First-principles data

Formula & System & Method & Remark & Result \\
\hline
clean (100)-oriented TiN surface & reaction Mo(CO)6 → Mo(CO)5* + CO* at a full inhibitor layer of aniline (bound by aniline → C6H6N* + ½ H2; 4.5 per nm²), supercell area 1.78 nm², p$_{gas}$ = 10 Pa & transition-state theory on r2SCAN+rVV10 & not checked against measurements; from a constrained structure, not a true saddle; the inhibitors move aside, over an unknown barrier; with estimated vibrations & Arrhenius activation energy referenced to the adsorbed state at 250 °C 4.01 eV; log10(A / s⁻¹) for the reaction from the adsorbed state at 250 °C 10.6; log10 of the rate constant from the adsorbed state in s⁻¹ at 250 °C -28.1; log10 of the reaction probability at 250 °C -42.5 \\
a-HfO$_{2}$ slab with 6.7 surface OH per nm² & HfCl4 adsorbed on a full inhibitor layer of butyltrihydroxysilane (bound by Si(nBu)(OH)3 + OH* → SiC4H11O3* + H2O; 4.2 per nm²), less one molecule per cell,, supercell area 1.19 nm², p$_{gas}$ = 10 Pa & transition-state theory on ωB97M-V//r2SCAN+rVV10 & not checked against measurements; one patch of a glass that a learned potential made; the reference layer relaxed to a lower form; with estimated vibrations & log10 θ$_{eq}$ of the intact molecule at 250 °C, neglecting reactions 0.0 \\
clean (0001) facet of Ru & reaction Hf(NMe2)4 → C8H23HfN4* + H* (by C-H scission; Hf(NMe2)4 = tetrakis(dimethylamido)hafnium) at a full inhibitor layer of (diethylamino)trimethylsilane (bound by SiMe3(NEt2) → SiC7H18N* + ½ H2; 1.9 per nm²), less one molecule per cell,, supercell area 1.57 nm², p$_{gas}$ = 10 Pa & transition-state theory on r2SCAN+rVV10 & not checked against measurements; an unconfirmed saddle; with estimated vibrations & Arrhenius activation energy referenced to the adsorbed state at 250 °C 0.42 eV; log10(A / s⁻¹) for the reaction from the adsorbed state at 250 °C 13.1; log10 of the rate constant from the adsorbed state in s⁻¹ at 250 °C 9.0; decadic logarithm of the reverse reaction rate constant, k in s⁻¹, at 250 °C 3.9; log10 of the reaction probability at 250 °C 0.0 \\
clean (111) facet of Cu & reaction Ru(dmpd)2 → C14H21Ru* + H* (by C-H scission; Ru(dmpd)2 = bis(2,4-dimethylpentadienyl)ruthenium) at a full inhibitor layer of aniline (bound by aniline → C6H6N* + ½ H2; 5.4 per nm²), less one molecule per cell,, in-plane cell area 1.48 nm² & r2SCAN+rVV10 & - & d$_{TS}$(C–H), reacting atoms 1.80 Å; d$_{TS}$(H–Cu), reacting atoms 2.19 Å; d$_{TS}$(C–Cu), reacting atoms 3.22 Å \\
clean (110) facet of W & reaction [C4H9S]* + Hf(NEtMe)4 → NEtMe* + [C4H9S]Hf(NEtMe)3 (Hf(NEtMe)4 = tetrakis(ethylmethylamido)hafnium) at a full inhibitor layer of butanethiol (bound by BuSH → C4H9S* + ½ H2; 6.1 per nm²), supercell area 1.48 nm², p$_{gas}$ = 10 Pa & transition-state theory on optB88-vdW//r2SCAN+rVV10 & not checked against measurements; an inhibitor lifts off the surface, over an unknown barrier; from a constrained structure, not a true saddle; the final products' energy is unknown; with estimated vibrations & log10 of net reaction events per site per second at 150 °C, disregarding competing reactions -108.3; log10 of net reaction events per site per second at 250 °C, disregarding competing reactions -89.0; log10 of net reaction events per site per second at 350 °C, disregarding competing reactions -75.8 \\
a-Al$_{2}$O$_{3}$ slab with 7.2 surface OH per nm² & bis(acetylacetonato)dioxomolybdenum adsorbed on a full inhibitor layer of acetic acid (bound by AcOH + OH* → C2H3O2* + H2O; 5.4 per nm²), less one molecule per cell,, in-plane cell area 1.11 nm² & transition-state theory on ωB97M-V//r2SCAN+rVV10 & not checked against measurements; one patch of a glass that a learned potential made; the reference layer relaxed to a lower form; the slab has a lower form; with estimated vibrations & activation energy of non-dissociative desorption at 250 °C (Arrhenius) 1.25 eV; lg(k$_{des}$/s⁻¹), molecular desorption, T = 150 °C 3.6; lg(k$_{des}$/s⁻¹), molecular desorption, T = 250 °C 6.5; lg(k$_{des}$/s⁻¹), molecular desorption, T = 350 °C 8.4 \\
a-SiO$_{2}$ slab with 4.1 surface OH per nm² & reaction O-H* + SiHCl3 → O-SiHCl2* + HCl, supercell area 1.45 nm², p$_{gas}$ = 10 Pa & transition-state theory on r2SCAN+rVV10 & this method missed its lab check on sticking probabilities; a lower path may exist; one patch of a glass that a learned potential made; the reference surface relaxed to a lower form; the slab has a lower form & decadic logarithm of the reverse reaction rate constant, k in s⁻¹, at 250 °C 2.0 \\
bare Mo(110) & reaction MoO2Br2 → MoO2Br* + Br* at a full inhibitor layer of acetylacetone (enol) (bound by Hacac → C5H7O2* + ½ H2; 3.3 per nm²), 1.54 nm² cell & r2SCAN+rVV10 & not checked against measurements; from a constrained structure, not a true saddle; the inhibitors move aside, over an unknown barrier; the top may be a constrained point on the way into the layer & apparent activation energy relative to the separated reactants 1.00 eV \\